compound	space group	case	functional	result
C14 TaCo2	P63/mmc, #194	under biaxial strain of -1% in the (0001) plane	r²SCAN	density of states within about 0.4 eV of the Fermi level 1.315 states/eV per atom; energy relative to the unstrained cell 4.172 meV/atom; mean in-plane stress, positive in tension -5.497 GPa
Ca4As2ClI	R-3m, #166	R-3m chemical order, 20% hetero-pairs	MACE-MPA-0 (machine-learned potential)	energy relative to the R-3m order with 40% unlike pairs 169.5 meV/atom
La4RhAg2In	R-3m, #166	(0001) biaxial strain, ε∥ = +3%, ε⊥ = 0	r²SCAN	density of states within about 0.2 eV of the Fermi level 0.734 states/eV per atom; energy relative to the unstrained cell 17.81 meV/atom; mean in-plane stress, positive in tension 3.320 GPa
Ba2NCl	R-3m	-	vdW-DF2	lowest optical phonon at the zone centre (negative if imaginary) 68.31 cm⁻¹
C2H6S6	P21/c, #14	-	HSE06+D3(BJ)	theoretical band gap 1.6 eV
TeS2	P63/mmc, #194	-	r2SCAN-L	theoretical smallest direct gap 1.044 eV
EuAgTeF	P4/nmm, #129	-	SevenNet-0 (machine-learned potential)	lowest optical phonon at the zone centre (negative if imaginary) 39.69 cm⁻¹
Al2Ga2S5Se	C2, #5	under biaxial strain of +1.5% in the (001) plane	SevenNet-l3i5 (machine-learned potential)	volume 19 Å³/atom